DFT results

## IrSb2 in Fm-3m
WC results
average DOS within approximately ±0.2 eV of the Fermi level: 0.486 states/eV per atom
Fermi velocity averaged over the Fermi surface: 7.015 10⁵ m/s

## Zr2ZnAl in Cmmm
N12-SX results
average DOS within approximately ±0.2 eV of the Fermi level: 0.498 states/eV per atom
Fermi velocity averaged over the Fermi surface: 4.383 10⁵ m/s